Calculated properties

formula	space group	functional	hole mass (harmonic mean over directions) [m_e]
AlGaSb2	P3m1, no. 156	PBE+D3	0.105